Simulation summary

formula; symmetry; system; theory; remark; result
α-cristobalite SiO₂(101) surface with 4.9 single silanol groups/nm²; -; "reaction O-SiH2I* + OH → O-SiHI* + H2O (hydrogen abstraction by a radical; following O-H* + SiH2I2 → O-SiH2I* + HI; the grafted Si is bonded to one O of the surface), A_cell = 1.63 nm²"; transition-state theory on HSE06-D3(BJ)//r2SCAN+rVV10 with a CCSD(T) cluster correction; "not checked against measurements; a lower path may exist; depends by tenths of an eV on whether the radical is hydrogen-bonded; depends on whether the radical takes a hydrogen bond; the saddle may be that of another motion"; decadic logarithm of the unimolecular rate constant (s⁻¹) for reaction of the adsorbed complex at 400 °C 12.0
the reaction Co(CO)3(NO)* → Co(CO)2(NO)* + CO* on Co/Si-terminated CoSi2(110); -; -; optB88-vdW//rev-vdW-DF2; "the same calculation in rev-vdW-DF2 missed its lab check; the barrier may be far too high, as the path may not begin at the reactant's lowest pose; it probably has a faster way to split; the saddle is mainly another motion than the bond's breaking"; transition-state level on the energy profile, with the gas-phase reactant as zero -1.83 eV
reaction Ni(iPr-dad)2* → Ni(iPr-dad)* + iPr-dad* on Al-terminated NiAl(100); -; iPr-dad: 1,4-diisopropyl-1,4-diazabutadiene; r2SCAN+rVV10//rev-vdW-DF2; "the same calculation in rev-vdW-DF2 missed its lab check; the path may rise further; only an estimate, as no saddle converged"; "transition-state energy relative to the adsorbed reactant 0.21 eV; transition-state level on the energy profile, with the gas-phase reactant as zero -3.34 eV"
the gas-phase dissociative electron attachment e⁻ + BMe2(CH2SiMe3) → BMe2 + CH2SiMe3⁻; -; -; PBE0-D3(BJ)//ωB97X-D3(BJ); not checked against measurements; thermodynamic energy threshold E_thr at 0 K 3.65 eV
amorphous Ga-Zn-O with Ga:Zn = 2:1; -; Ga atom (bonded to 4 O at 1.80 to 1.90 Å) (the lower in coupling of 2 such), undefected host, quenched structure no. 6; DFT (r2SCAN); "such values missed their lab check; a learned potential made the glass"; "C_Q(⁷¹Ga) -23.6 MHz; ηQ 0.57"
fluorinated anatase TiO2(101), with 5.2 terminal F and 5.2 bridging F per nm²; -; "O atom (bonded to H and C, and to Ti of the surface; donating an H bond to F) of intact adsorbed iPrOH, coverage 0.86 per nm²"; PBEsol ΔSCF on r2SCAN+rVV10 geometries; not checked against measurements; O 1s CLS relative to the O bonded to H and C in gas-phase isopropanol (iPrOH) 0.78 eV
AlN(10-10), with one NH2 on each top Al and one H on each top N; -; "F atom (bonded to W; one of 6 alike) of intact adsorbed WF6, coverage 1.08 per nm²"; r2SCAN ΔSCF on r2SCAN+rVV10 geometries; "its lab check passed, but had no case like this; at best metastable, as a reacted form is lower; a bond of the surface opens"; BE(F 1s) relative to E_vac of the surface prior to adsorption (single-line experimental calibration) 688.39 eV
cubic MgZn₇Se₈; F4̄3m, #216; tin-for-selenium substitution (SnSe), ordered-alloy host, Wyckoff position 16e, coordinated by 4 Zn atoms (mean bond length 2.47 Å); DFT (r2SCAN); -; "d_min(Sn–Se), q = +4 2.76 Å; displacement of Sn from the lattice site in charge state +4 1.72 Å; d_min(Sn–Zn), q = -1 2.49 Å; displacement of Sn from the lattice site in charge state -1 0.05 Å; d_min(Sn–Zn), q = -2 2.46 Å; displacement of Sn from the lattice site in charge state -2 0.04 Å"
clean TiN(100); -; "Si atom (in C4H13N2Si; bonded to H and 2 N, and to Ti of the surface) of the adsorbed product of the step SiH(NMe2)3 → SiH(NMe2)2* + NMe2*, areal coverage of 0.86 per square nanometer"; r2SCAN ΔSCF on r2SCAN+rVV10 geometries; "not checked against measurements; the program warned about the relaxation's electronic state; the product may have lower forms; the hole is probably overscreened in this small cell"; "core-level Si 2p3/2 binding-energy shift (relative to Si bonded to H and 3 N in gaseous SiH(NMe2)3, after adding the adsorbate-free surface's work function) -3.19 eV; final-state (screening) part of the Si 2p3/2 shift (relative to Si bonded to H and 3 N in gaseous SiH(NMe2)3, after adding the adsorbate-free surface's work function) -2.37 eV"
amorphous In-Zn-O with In:Zn = 1:2; -; "In atom (bonded to 5 O; to 4 O without the defect; 3.92 Å from the defect) at interstitial H (charge -1; as H on metal; nearest metals Zn at 1.6 Å, In at 2.2 Å, Zn at 2.4 Å, In at 3.1 Å and Zn at 3.1 Å)"; DFT (r2SCAN); "not checked against measurements; a learned potential made the glass; usually not the lowest form at this charge; without the cell's charged background, about 0.2 eV higher per unit of positive charge; with the core hole its sign may differ"; "In 1s BE shift (initial state only) vs. mean In BE of the defect-free film 0.47 eV; initial-state contribution to the In 1s binding energy shift, referenced to the same atom with no defect present -0.33 eV"
B1 magnesium oxide; -; lithium-for-magnesium substitution paired with a boron-for-magnesium substitution (LiMg–BMg), energetically preferred configuration in each charge state; hybrid DFT (HSE06); "the supercell may bias an open shell's anisotropy; not checked against measurements"; "biaxial strain coefficient of the defect formation energy ((001) plane, tensile positive), lowest value over all orientations, charge state -1, Fermi energy at the valence-band edge -30 meV/%; biaxial strain coefficient of the defect formation energy ((001) plane, tensile positive), highest value over all orientations, charge state -1, Fermi energy at the valence-band edge 2 meV/%; lowest slope of formation energy vs. tensile strain among defect orientations, uniaxial stress along [110], charge -1, Fermi level at the valence band maximum -47 meV/%; upper limit over orientations of the formation energy vs. tensile strain slope, uniaxial stress along [110], charge -1, Fermi energy at the valence band edge 41 meV/%"
F-terminated m-HfO₂(1̄11) (18.3 F nm⁻²); -; "reaction Hf* + 4 F* + 2 Htfac(g) → Hf vacancy + HfF2(tfac)2(g) + 2 HF(g) (tfac = trifluoroacetylacetonate) at a top Hf atom (originally bonded to 6 F; already out on the surface, 6.3 Å from its lattice site), rebuilt surface structure, A_cell = 1.31 nm²"; rev-vdW-DF2//r2SCAN+rVV10; "r2SCAN+rVV10 missed its lab check on which materials etch; the surface has many rebuilt forms, and lower ones may exist; the surface is metastable, as it has a lower form"; energy change of the overall reaction per etched atom 1.71 eV